Simulation summary

With PET-MAD-S 1.6 (machine-learned potential), we obtain for KCuAgI₃ [Pmm2] (remark: without LO-TO splitting) a highest optical phonon frequency at Γ of 137 cm⁻¹. With HSE06@PBE, we obtain for ordered Mg₀.₂₅Cd₀.₅Zn₀.₂₅Se [Imm2] a theoretical electronic band gap of 1.9 eV.